thermal ALD of Mo on Mo(111) from MoO2(acac)2, then O2, then H2, doses: 10 Pa for 2 s then 100 Pa for 10 s then 100 Pa for 10 s, with 5 s purges, acac: acetylacetonate | a mean-field microkinetic model on RPBE//rev-vdW-DF2 (worse than guessing on published processes) (remark: this model missed its lab check; the precursor already loosens a ligand as it lands; the model has no sink for the precursor's carbon, so any that stays limits growth; a real surface may go on oxidising; saturation is unsure, as dense layers rebuild the surface; no growth of Mo, with solid Mo4O11 favoured; that may be false, as this functional puts deposition too far uphill; not yet steady) | net growth per cycle of molybdenum at a deposition temperature of 300 °C: 0.018 atoms/nm²
aqueous conversion of [Fe(C6H12NO4)(H2O)2]²⁺ (distorted octahedral, sextet, ligand bound by 2 alcohol OH, 1 amine N and 1 carboxyl O, protonated at coordinated alcohol O ×2) to [Fe(C6H13NO4)(OH)(H2O)3]²⁺ (octahedral, sextet, ligand bound by 1 alcohol OH and 1 carboxyl O, protonated at alcohol O, amine N and coordinated alcohol O), balanced by liquid water; ligand, in any protonation state: bicinate | PBE0-D3(BJ)/SMD//B3LYP-D4 with no outer waters (remark: not checked against measurements) | standard ΔG at 25 °C: 19.1 kJ mol⁻¹
sinoite (Si₂N₂O), Cr_Si center, charge +1, spin 1/2, about C1 symmetry | PBEsol on HSE06 geometries | summed spin population Σρ(Cr): 0.94 electrons | summed spin population Σρ(N): -0.01 electrons | summed spin population Σρ(O): 0.03 electrons | summed spin population Σρ(Si): 0.05 electrons
aqueous-phase Mo–O bond scission in the MoO₃ cluster model MoO₂(OH)-OMoO₂OH by HO₂⁻ without O–O cleavage in the anion, 3 further explicit waters, etchant at 1 mol/L, a path on which the metal first binds the new group | ωB97M-V/C-PCM//B3LYP-D4 (remark: this method missed its lab check; the change with temperature is unreliable; the metal has fewer neighbors than in many solids, so may react far more easily than its film; the metal may hold too few waters; ωB97M-V's barriers on metals are below measured ones; forms with a further bridge, which can be much lower, were left out) | log10 of the per-bond transition state theory rate in s⁻¹ at 80 °C in 1 M etchant: 5.1
amorphous SiO₂ film on amorphous InGaZnO₄, O atom (bonded to 2 Zn at 1.94 to 2.06 Å, 1 Ga at 1.97 Å and 1 In at 2.14 Å; 2.8 Å from the defect's centre; 3.4 Å into the amorphous InGaZnO4 from the interface) at an O vacancy with added N (charge -1; 0.9 Å into the amorphous InGaZnO4 from the interface) in a stack | PBEsol ΔSCF on HSE06 geometries (remark: atoms' shifts narrowly missed their lab check; one small model of the interface) | O 1s chemical shift from the average binding energy in the bulk-like region of the amorphous InGaZnO₄ in the absence of the defect: -0.47 eV | initial-state (IS) core-level shift ΔE_IS of O 1s, with the mean binding energy inside the defect-free amorphous InGaZnO₄ taken as zero: -0.47 eV | final-state contribution to the O 1s core-level shift relative to the mean line inside defect-free amorphous InGaZnO₄: 0.00 eV
dissociative electron attachment to gas-phase W(CO)₅(py) yielding W(CO)₅⁻ and pyridine, py: pyridine | PBE0-D3(BJ)//ωB97X-D3(BJ) (remark: not checked against measurements) | thermochemical threshold E_th(0 K): -0.60 eV
PbSe (Fm3̄m), (110) cleavage, cut between atomic planes 2.18 Å apart, with Pb and Se outermost on both sides | r2SCAN | normal traction T_n at rigid opening δ = 1.05 Å: 5.72 GPa | normal traction T_n at rigid opening δ = 1.4 Å: 4.34 GPa | normal traction T_n at rigid opening δ = 1.9 Å: 2.62 GPa | normal traction T_n at rigid opening δ = 2.6 Å: 1.18 GPa | normal traction T_n at rigid opening δ = 3.6 Å: 0.34 GPa
amorphous gallium-zinc oxide (2:1 Ga:Zn), Zn atom (with a share of the trapped electrons; neighbours O at 2.00, 2.01 and 2.08 Å; nearest metal Zn at 2.39 Å; 2.55 Å from the defect) at interstitial H (charge -1; as a hydroxyl; nearest metals Ga at 2.4 Å, Zn at 2.5 Å, Zn at 3.1 Å, Ga at 3.1 Å and Zn at 3.2 Å) | r2SCAN (remark: not checked against measurements; a learned potential made the glass; it may ionize in a larger cell; metals trap two of the electrons; without the cell's charged background, about 0.2 eV higher per unit of positive charge; with the core hole its sign may differ) | initial-state Zn 1s core-level binding energy shift relative to the Zn average in the defect-free film: 0.07 eV | initial-state contribution to the Zn 1s binding energy shift, referenced to the same atom with no defect present: -0.36 eV
Pd2Al3 (P-3m1), D513 structure, in tension along [10-10], other stresses relaxed | r2SCAN | transverse strain ε_[1̄21̄0] under an applied tensile strain of 15%: -6.2 % | transverse strain ε_[1̄21̄0] under an applied tensile strain of 17.5%: -7.4 % | transverse strain ε_[1̄21̄0] under an applied tensile strain of 20%: -8.9 % | transverse strain ε_[1̄21̄0] under an applied tensile strain of 22.5%: -10.2 % | transverse strain ε_[1̄21̄0] under an applied tensile strain of 25%: -11.4 %
a shorted capacitor of wurtzite Al0.67Sc0.33N (0001) between Ti-ended TiN(111) electrodes, 8 cation planes thick, ordered alloy with zigzag chains of the rarer cation, rock-salt TiN strained to fit the film, abrupt single-domain model, with Hf in place of all the outermost cations at its top interface, polarized toward the top interface | PBEsol on r²SCAN+rVV10 geometries (remark: the same calculation in HSE06 missed its lab check; the electrode is strained by up to 5.6%) | n-type Schottky barrier with polarisation pointing away from the interface: 0.35 eV | electron barrier height for polarization directed toward the interface: 0.69 eV | Schottky barrier for holes Φ_Bp (P away from the contact): 2.41 eV | hole Schottky barrier height with polarization pointing toward the interface: 2.07 eV
HfZrO₄ (Pc), nearest-neighbor Ta_Hf–C_O pair, polar orthorhombic phase, Hf and Zr in alternate (001) planes, charge +3, at a 3-fold site of O, C1 symmetry, local vibrational mode: the only one | RPBE at r²SCAN's lattice (remark: its lab check passed, but had no case like this) | mode frequency (harmonic): 948 1/cm
Si (Fd3̄m), Si-site Co impurity at the 30-degree Shockley partial dislocation, Burgers vector 1/6⟨112⟩, line along ⟨110⟩, glide plane (111), core structure: glide set, with its core atoms paired along the line, one defect per 15.4 Å of line | HSE06 on r²SCAN geometries (remark: the same calculation in r2SCAN missed its lab check; for the charge and state that HSE06 prefers) | dislocation binding energy for a Fermi level 0.16 eV above the valence band maximum, positive if attractive: 0.62 eV | dislocation binding energy for a Fermi level 1.11 eV above the valence band maximum, positive if attractive: 0.75 eV
thermal ALD of TiSi2 on Si-terminated C49-TiSi2(021) (axes a < c < b) from Ti(N(CH3)2)2Cl2, then SiH3N(CH3)2, doses: 10 Pa for 2 s then 100 Pa for 10 s, with 5 s purges | a mean-field microkinetic model on RPBE//rev-vdW-DF2 (worse than guessing on published processes) (remark: this model missed its lab check; growth from the precursor alone may be false; the model has no sink for the precursor's carbon, so any that stays limits growth; no growth of TiSi2; that may be false, as this functional puts deposition too far uphill) | net growth per cycle of silicon at a deposition temperature of 100 °C: 0.00 atoms/nm² | net growth per cycle of titanium at a deposition temperature of 100 °C: 0.00 atoms/nm² | net growth per cycle of silicon at a deposition temperature of 200 °C: 0.00 atoms/nm² | net growth per cycle of titanium at a deposition temperature of 200 °C: 0.00 atoms/nm² | net growth per cycle of silicon at a deposition temperature of 300 °C: 0.013 atoms/nm² | net growth per cycle of titanium at a deposition temperature of 300 °C: 0.00 atoms/nm²
reactant complex of the gas-phase protolysis Sc(Me-amd)3 + CH3OH → Sc(Me-amd)2(CH3O) + HMe-amd, singlet; HMe-amd: N,N'-dimethylacetamidine, Me-amd: N,N'-dimethylacetamidinate | ωB97X-D3(BJ) | distance between the H and N atoms that become bonded in the reaction: 1.76 Å | Mayer bond order of the new H–N bond made by the reaction: 0.04
m-HfO₂, nearest-neighbor V_O–Al_Hf pair, on the O site with 3 Hf neighbours at a mean 2.08 Å, net spin 0 μB at charge +1 and 1 μB at charge 0 | HSE06 + one-dimensional multiphonon theory (remark: from an extrapolated curve; near or past the s-wave limit, so it only shows fast capture; such values missed their lab check badly, and real capture can be far faster) | direct nonradiative multiphonon electron capture cross section at T = 300 K, initial charge state +1: 3.9e-14 cm² | direct nonradiative multiphonon electron capture cross section at T = 150 K, initial charge state +1: 6.9e-14 cm² | direct nonradiative multiphonon electron capture cross section at T = 450 K, initial charge state +1: 2.7e-14 cm² | electron capture coefficient C_n at 300 K by direct multiphonon capture, initial charge state +1: 3.6e-07 cm³/s | activation energy of the electron capture cross-section near 300 K, charge state +1: -0.02 eV
wet-etch reaction in which aqueous F⁻ breaks the Si-Si bond of silicon modeled as a Si(OH)₃-SiH₂F cluster, 3 further explicit waters, etchant at 1 mol/L, associative path | DLPNO-CCSD(T)/CBS//B3LYP-D4 plus ωB97M-V/SMD solvation (remark: this method missed its lab check; the change with temperature is unreliable) | log10 of the per-bond transition state theory rate in s⁻¹ at 80 °C in 1 M etchant: 3.6
amorphous mixed oxide of indium, gallium and zinc in the atomic proportions 2:1:3, O atom (neighbours Ga at 1.84 Å (which has 4 O), Zn at 2.00 Å (5 O), Zn at 2.05 Å (4 O), Ga at 2.14 Å (5 O)), defect-free, quenched sample 7 | r2SCAN (remark: not checked against measurements; a learned potential made the glass) | initial-state O 1s core-level binding energy shift relative to the O average in the defect-free film: -0.52 eV
the gas-phase ligand exchange Cu(iPr-amd) + SiH2Cl2 → CuH + SiHCl2N(C(CH3)(NCH(CH3)2))(CH(CH3)2), iPr-amd: N,N'-diisopropylacetamidinate | PBE0-D3(BJ)//ωB97X-D3(BJ) (remark: not checked against measurements) | H(products) − H(reactants) at 298 K: -34.9 kJ mol⁻¹
ZnTe (F-43m), Ge on Zn's site, in its lowest form at each charge | r2SCAN (remark: not checked against measurements) | (+/0) charge transition level above the VBM: 0.58 eV | ∂(ε(+1/0) − E_VBM)/∂P: 16 meV/GPa | d(E_C − E_T)/dp, +1/0 level: 85 meV/GPa
a-HfO₂ on monolayer WSe₂, O atom (bonded to 3 Hf at 1.98 to 2.15 Å; 5.1 Å from the defect's centre; 3.3 Å into the amorphous HfO2 from the interface) at a Se vacancy with added 2 F (charge 0; 1.3 Å into the monolayer WSe2 from the interface) in a stack | r²SCAN ΔSCF on HSE06+D3(BJ) geometries (remark: atoms' shifts narrowly missed their lab check; one small model of the interface) | O 1s binding energy shift with respect to the same atom without the defect: -0.56 eV
2H-AlN, nearest-neighbor Zn_Al–Zn_Al pair, charge -1, spin 1/2, about Cs symmetry, nucleus: N with 3 Al at 1.85 to 1.87 Å and 1 Zn at 2.04 Å, 3.12 Å from the atom with the most spin | PBEsol on HSE06 geometries | a_iso(¹⁴N): 6.81 MHz | ¹⁴N anisotropic hyperfine constant b (A∥ = a + 2b): 6.94 MHz | ¹⁴N nuclear quadrupole coupling constant: 1.59 MHz | spin-up minus spin-down electron count in the atom's Voronoi cell: 0.141 electrons
Ti diffusion along the (10-12)[1-210] symmetric tilt grain boundary in hcp Ru | r2SCAN (remark: this method missed its lab check) | ΔE for moving the solute from its most stable bulk Ru site to the segregation site (negative = downhill): -0.38 eV
zinc-blende GaAs (F-43m), As on Ga's site next to B on Ga's site, charge +2, Cs symmetry, atom: the defect's B, with 4 As as neighbours | r2SCAN | largest eigenvalue of the on-site force-constant matrix (all other atoms held fixed): 10.2 eV/Å² | second-largest eigenvalue of the single-atom Hessian (all other atoms frozen): 9.50 eV/Å² | on-site force constant along the softest direction (all other atoms fixed): 7.59 eV/Å²
amorphous In-Zn oxide (In:Zn = 1:5), O atom (neighbours Zn at 1.93 Å (which has 4 O), Zn at 1.97 Å (4 O), In at 2.08 Å (5 O)), defect-free, quenched sample 1, 1 eV broadening, energy scale calibrated to ZnO's measured peak | LAK with a full core hole on r²SCAN geometries (remark: not checked against measurements; a learned potential made the glass) | O K-edge absorption intensity at the top of peak 1 of 3 (as a cross section): 1.07 Mb | oxygen K-edge photoabsorption cross section at peak 2 of 3: 0.47 Mb | O K-edge XAS peak height (absolute cross section, 3rd of 3 peaks): 0.46 Mb